{"formula": "FeO6V2", "sg": "C2/m", "xc": "r2SCAN+U", "number of electrons in occupied 3d states per Fe atom": 6.1, "normalized first moment of the occupied Fe 3d projected density of states about the VBM [eV]": -3.23, "number of electrons in occupied 3d states per V atom": 2.9, "normalized first moment of the occupied V 3d projected density of states about the VBM [eV]": -4.77, "number of electrons in occupied 2p states per O atom": 4.8, "normalized first moment of the occupied O 2p projected density of states about the VBM [eV]": -3.92}
{"formula": "CF3LiO3S", "sg": "P2_1/c", "xc": "r2SCAN+rVV10", "number of electrons in occupied 2p states per F atom": 5.3, "normalized first moment of the occupied F 2p projected density of states about the VBM [eV]": -4.83}
{"formula": "Ga2Mg2Pd3", "sg": "C2/m", "xc": "DFT-r2SCAN", "number of electrons in occupied 4d states per Pd atom": 9.5, "occupied Pd 4d band center relative to the Fermi level [eV]": -3.47, "number of electrons in occupied 4s states per Ga atom": 1.2, "occupied Ga 4s band center relative to the Fermi level [eV]": -6.62, "number of electrons in occupied 4p states per Ga atom": 2.3, "occupied Ga 4p band center relative to the Fermi level [eV]": -3.11}
{"formula": "O6OsRa2Sc", "sg": "Fm-3m", "xc": "DFT-r2SCAN", "number of electrons in occupied 3d states per Sc atom": 1.3, "normalized first moment of the occupied Sc 3d projected density of states about the VBM [eV]": -3.94, "number of electrons in occupied 5d states per Os atom": 5.3, "normalized first moment of the occupied Os 5d projected density of states about the VBM [eV]": -4.42, "number of electrons in occupied 2p states per O atom": 5.1, "normalized first moment of the occupied O 2p projected density of states about the VBM [eV]": -3.43}
{"formula": "PS3TeY", "sg": "P-1", "xc": "r2SCAN+rVV10", "number of electrons in occupied 3p states per S atom": 4.6, "normalized first moment of the occupied S 3p projected density of states about the VBM [eV]": -3.38}
{"formula": "PtTe2V", "sg": "P2_1/c", "xc": "r2SCAN+rVV10", "number of electrons in occupied 5p states per Te atom": 4.2, "occupied Te 5p band center relative to the Fermi level [eV]": -3.40}
{"formula": "Nb4Se8Si", "sg": "R3m", "xc": "DFT-r2SCAN", "number of electrons in occupied 4d states per Nb atom": 4.1, "normalized first moment of the occupied Nb 4d projected density of states about the VBM [eV]": -2.51, "number of electrons in occupied 3p states per Si atom": 2.2, "number of electrons in occupied 4p states per Se atom": 4.4, "normalized first moment of the occupied Se 4p projected density of states about the VBM [eV]": -3.49}
{"formula": "CuGa3Y", "sg": "I4mm", "xc": "DFT-r2SCAN", "number of electrons in occupied 4d states per Y atom": 2.1, "occupied Y 4d band center relative to the Fermi level [eV]": -2.52, "number of electrons in occupied 3d states per Cu atom": 9.7, "occupied Cu 3d band center relative to the Fermi level [eV]": -3.80, "number of electrons in occupied 4s states per Ga atom": 1.1, "occupied Ga 4s band center relative to the Fermi level [eV]": -6.85}